Calculated properties

Nb6InSn in Pm-3, +2% uniaxial strain along [001]
functional: DFT-PBEsol
volume: 18.3 Å3/atom

trigonal CsNaHgF₆ in P3m1, No. 156
functional: DFT-r2SCAN
remark: doubtful: two programs disagree under PBEsol
volume: 19.0 Å3/atom